Relaxed structures from a DFT study of the aqueous oxidation of the Ge-Ge bond of GeH(OH)2-GeH3 (a cluster model of germanium) by H2O2 with HCl; 3 further explicit waters, its parts already together, multistep oxidation

They can include metastable forms and fragments. Learned potentials proposed many of the starting structures.

The reactants' complex (1 Cl, 2 Ge, 15 H and 7 O atoms, singlet), relaxed in B3LYP-D4 in a continuum of water:
25
pbc="F F F"
O -0.298 -0.831 1.478
Ge -1.847 -0.08 0.65
O -1.271 0.304 -1.018
Ge -2.272 1.993 1.849
O 1.981 -1.2 -2.889
O 2.447 -0.976 -1.543
Cl -0.921 -2.336 -2.605
O 1.479 0.999 1.768
O 0.802 -2.599 0.025
O 1.237 1.33 -0.921
H 0.421 -0.121 1.668
H -2.764 -1.307 0.599
H 1.138 1.749 2.281
H -1.218 3.006 1.382
H -3.691 2.459 1.496
H -2.139 1.698 3.349
H 1.067 -1.572 -2.768
H 2.074 -0.073 -1.33
H -1.201 -0.512 -1.578
H 0.16 -2.722 -0.714
H 1.475 1.299 0.825
H 1.528 -2.094 -0.411
H 0.154 -1.584 0.915
H 0.289 1.058 -1.033
H 1.369 2.115 -1.474

The products' complex (1 Cl, 2 Ge, 15 H and 7 O atoms, singlet), relaxed in B3LYP-D4 in a continuum of water:
25
pbc="F F F"
O 0.952 -1.372 1.166
Ge -0.831 -1.486 1
O -1.259 -2.467 -0.419
Ge -2.235 1.366 1.814
O -0.435 1.064 -1.531
O -1.414 0.186 0.67
Cl 2.759 -1.499 -1.42
O -0.058 -1.267 -2.624
O 1.966 1.51 -0.894
O 1.803 1.189 1.819
H 1.456 -1.456 0.318
H -1.44 -2.057 2.27
H -0.888 -2.103 -1.257
H -1.121 2.219 2.439
H -3.162 2.176 0.902
H -2.979 0.516 2.852
H -0.355 0.211 -2.071
H -0.873 0.772 -0.65
H 2.351 0.629 -1.117
H -0.158 -1.475 -3.566
H 0.897 -1.415 -2.396
H 1.948 1.512 0.098
H 0.553 1.314 -1.279
H 1.04 1.668 2.178
H 1.481 0.264 1.696

An intermediate (1 Cl, 2 Ge, 15 H and 7 O atoms, singlet), relaxed in B3LYP-D4 in a continuum of water:
25
pbc="F F F"
O 2.839 0.35 -0.574
Ge 0.835 -0.177 -1.161
O -1.11 -0.517 -1.951
Ge 0.812 -2.101 0.341
O 0.2 1.446 0.953
O 0.183 1.424 -0.49
Cl -2.637 0.821 1.926
O -2.802 -1.429 -0.189
O 2.645 0.669 2.034
O -2.46 2.447 -0.856
H 3.107 1.422 2.435
H 1.287 0.058 -2.599
H -1.78 -0.896 -1.291
H 0.046 -1.703 1.607
H 2.265 -2.476 0.657
H 0.09 -3.23 -0.407
H -0.732 1.196 1.216
H -1.53 2.158 -0.944
H -1.104 -1.113 -2.718
H -2.466 -2.252 0.199
H -2.77 -0.766 0.546
H 2.921 0.498 0.416
H 1.73 0.984 1.866
H 3.158 1.163 -1.002
H -2.726 2.024 -0.014
